First-principles data

Compound & System & Theory & Remark & Result \\
\hline
clean (0001) surface of ruthenium & reaction C6H6N* + H2O → aniline + OH* at a full inhibitor layer of aniline (bound by aniline → C6H6N* + ½ H2; 1.9 per nm²), 10 Pa gas pressure, 1.57 nm² cell & transition-state theory on r2SCAN+rVV10 & this method missed its lab check on layers' densities and losses; the loss may only thin the layer & log10 of the net rate per site in s⁻¹, ignoring competing reactions (150 °C) -18.5; log10 of the net rate per site in s⁻¹, ignoring competing reactions (250 °C) -13.4; log10 of the net rate per site in s⁻¹, ignoring competing reactions (350 °C) -10.1; log10 of the net rate per site in s⁻¹, ignoring competing reactions (450 °C) -7.6 \\
clean TiN (100) facet & reaction [C4H7O]* + Ru(dmbd)(CO)3 → [C4H7O]Ru(dmbd)(CO)2* + CO (Ru(dmbd)(CO)3 = tricarbonyl(2,3-dimethylbutadiene)ruthenium) at a full inhibitor layer of butanal (bound by butanal → C4H7O* + ½ H2; 5.6 per nm²), less one molecule per cell,, 10 Pa gas pressure, 1.78 nm² cell & transition-state theory on optB88-vdW//r2SCAN+rVV10 & not checked against measurements; from a constrained structure, not a true saddle; its electronic state is in doubt; the final products' energy is unknown; with estimated vibrations & log10 of the net rate per site in s⁻¹, ignoring competing reactions (150 °C) -38.8; log10 of the net rate per site in s⁻¹, ignoring competing reactions (250 °C) -32.1; log10 of the net rate per site in s⁻¹, ignoring competing reactions (350 °C) -27.5 \\
amorphous Si3N4 film surface with NH2 and NH site densities of 4.3 and 4.3 nm⁻², respectively & reaction N-H* + TiBr4 → N-TiBr3* + HBr, 10 Pa gas pressure, 1.16 nm² cell & transition-state theory on r2SCAN+rVV10 & this method missed its lab check on sticking probabilities; includes a surface proton's move; its edge-sharing tetrahedra may be unusually reactive; one patch of a glass that a learned potential made; the adsorbed by-product has given its proton to another atom; the saddle may be that of another motion; the slab has a lower form & log10 of the net rate per site in s⁻¹, ignoring competing reactions (150 °C) -0.8; log10 of the net rate per site in s⁻¹, ignoring competing reactions (250 °C) 1.9; log10 of the net rate per site in s⁻¹, ignoring competing reactions (350 °C) 3.1; log10 of the net rate per site in s⁻¹, ignoring competing reactions (450 °C) 2.7 \\
amorphous HfO2 with 6.7 OH per nm² & reaction Hf(NMe2)4 → HfC8H24N4(H)* (in which the surface's O-H bond parts, with what it took from the surface in brackets; Hf(NMe2)4 = tetrakis(dimethylamido)hafnium) at a full inhibitor layer of chlorotrimethylsilane (bound by SiMe3Cl + H* → SiC3H9* + HCl; 2.5 per nm²), 1.19 nm² cell, gas at 10 Pa & transition-state theory on HSE06-D3(BJ)//r2SCAN+rVV10 & not checked against measurements; a product has no bond to the surface, and might desorb; one patch of a glass that a learned potential made; the product can fall back, so it assumes a further step that takes 1 s; with estimated vibrations & log10 of the net rate per site in s⁻¹, ignoring competing reactions (150 °C) -13.9; log10 of the net rate per site in s⁻¹, ignoring competing reactions (250 °C) -15.2; log10 of the net rate per site in s⁻¹, ignoring competing reactions (350 °C) -16.1 \\